Calculated properties

With r2SCAN+rVV10, we obtain for La₆Si₂SbTe₃ (C2/m, #12) a density of states at the Fermi level of 0.24 per eV per atom.
With r²SCAN, we obtain for HfZrTiPd4P4 (Pm) a modulus of the zirconium nuclear quadrupole coupling e²Qq/h of 12.0 MHz, a highest nuclear quadrupole resonance frequency of zirconium of 3.54 MHz, a principal EFG component Vzz at the Ti site of -1.76 ×10²¹ V/m², an asymmetry parameter of the electric field gradient at Ti of 0.02, a modulus of the titanium nuclear quadrupole coupling e²Qq/h of 10.5 MHz and a highest nuclear quadrupole resonance frequency of titanium of 2.25 MHz.
Calculations on SrAg2Sn2 (I4/mmm) with r²SCAN yield a principal EFG component Vzz at the Sn site of -12.8 ×10²¹ V/m² and an asymmetry parameter of the electric field gradient at Sn of 0.00.
With r2SCAN+rVV10, we obtain for CaGe3Cl8 (Cm) a mean atomic volume of 29.6 Å^3/atom.
With r²SCAN, we obtain for intermetallic SrMg₂Ag₃ (Cmcm, #63) an energy width ΔE of the hyperbolic window of 0.00 eV and a mean interband ε″ (800–2500 nm) of 43.
With r2SCAN+rVV10, we obtain for Nb₂RhTe₆ (niobium rhodium telluride) (C2/m, #12) a volume-specific absorption cross-section σ_abs/V of a small sphere in H₂O (400–700 nm) of 13 μm²/μm³ and a volume-specific absorption cross-section σ_abs/V of a small sphere in H₂O (700–1350 nm) of 7.8 μm²/μm³.
With r2SCAN+U+rVV10, we obtain for NiRe2O8·4H2O (P-1) a Ni 3d electron count per atom (filled states) of 8.2, a normalized first moment of the occupied Ni 3d projected density of states about the VBM of -1.80 eV, a Re 5d electron count per atom (filled states) of 3.9, a normalized first moment of the occupied Re 5d projected density of states about the VBM of -4.84 eV, an O 2p electron count per atom (filled states) of 4.8 and a normalized first moment of the occupied O 2p projected density of states about the VBM of -3.00 eV.
With r2SCAN shifted to the HSE06 gap, we obtain for IrSbS (Pca2₁, #29) a refractive index at 589 nm for light polarized along a of 4.16, a real part of the refractive index for E ∥ b at 589 nm of 4.18 and a real part of the refractive index for E ∥ c at 589 nm of 4.16.
Calculations on intermetallic Nb₆Mo₅Cu (Immm, #71) with r²SCAN yield a mean atomic volume of 16.5 Å^3/atom.
Calculations on MgRh₄Se₈ (magnesium rhodium selenide) (F4̄3m, #216) with r²SCAN yield a Drude plasma frequency of 1.60 eV, a root-mean-square Fermi velocity of 1.43 ×10⁵ m/s and a ρ·λ of 29.1 ×10⁻¹⁶ Ω m².
With r²SCAN, we obtain for NaPuWO₄(SO₄) (I4̄, #82) a mh (∥ ab) of 29 mₑ.
Calculations on intermetallic Mg₃Au₄Ga (P4/mmm, #123) with r²SCAN yield a ΔHf of -0.49 eV/atom.
Calculations on CsCl-type ScAu with r²SCAN (remark: metallic, and in good metals electrons carry most of the heat) yield a K/G of 2.79, a longitudinal wave speed cL of 4.08 km s⁻¹, a transverse wave speed cT of 2.01 km s⁻¹, a mean acoustic wave velocity of 2.26 km s⁻¹, a T_Debye of 250 K and a minimum phonon thermal conductivity of 0.62 W/mK.
Calculations on C7H8BNO2 (P212121) with HSE yield a theoretical energy gap of 4.67 eV.
Calculations on Rb₃OCl (Pnma, #62) with r2SCAN+rVV10 yield a principal EFG component Vzz at the O site of 1.61 ×10²¹ V/m², an asymmetry parameter of the electric field gradient at O of 0.15, a modulus of the oxygen nuclear quadrupole coupling e²Qq/h of 0.994 MHz, a highest nuclear quadrupole resonance frequency of oxygen of 0.297 MHz, a principal EFG component Vzz at the Cl site of -0.62 ×10²¹ V/m² and an asymmetry parameter of the electric field gradient at Cl of 0.93.
Calculations on Ca₂RhP (calcium rhodium phosphide) (R3m, #160) with r2SCAN+rVV10 yield a volume-specific absorption cross-section σ_abs/V of a small sphere in H₂O (400–700 nm) of 38 μm²/μm³ and a volume-specific absorption cross-section σ_abs/V of a small sphere in H₂O (700–1350 nm) of 5.9 μm²/μm³.
Calculations on Rb₄In₂S₅ (rubidium indium sulfide) (P1̄, #2) with r2SCAN+rVV10 yield a K/G of 2.33, a longitudinal wave speed cL of 3.10 km s⁻¹, a transverse wave speed cT of 1.62 km s⁻¹, a mean acoustic wave velocity of 1.81 km s⁻¹, a T_Debye of 172 K and a minimum phonon thermal conductivity of 0.36 W/mK.
Calculations on NaAgMn₂Cl₆ (sodium silver manganese chloride) (R3, #146) with r2SCAN+U yield an E_above_hull of 20 meV atom⁻¹ and a crystallographic density Dx of 3.31 g/cm^3.
Calculations on intermetallic Ta₃ReRu (P4/mmm, #123) with r²SCAN yield an average Bader volume per Ta atom of 14.6 Å3, an average Bader volume per Re atom of 19.7 Å3 and an average Bader volume per Ru atom of 18.3 Å3.
Calculations on intermetallic Hf₂IrPt₅ (Pbam, #55) with r²SCAN yield a L* (CIELAB colour) of 76, a CIELAB a* (+ red, − green) of 4, a b* value of -4 and a C* of 6.
With r2SCAN+rVV10, we obtain for C10H12CdN4O4 (P-1) an effective hole mass along a direction tilted 9° from the c axis of 20 mₑ.
Calculations on Sc₃Mg₃IrGe₂ (scandium magnesium iridium germanide) (P6̄2m, #189) with r²SCAN yield a mean interband ε″ (800–2500 nm) of 27.
Calculations on LiSmS₂ (lithium samarium sulfide) (R3̄m, #166) with HSE (remark: 4f levels left out) yield a theoretical energy gap of 2.69 eV.
With r²SCAN, we obtain for YIrCuSi2 (I-4m2) a L* (CIELAB colour) of 74, a CIELAB a* (+ red, − green) of 2, a b* value of 7 and a C* of 7.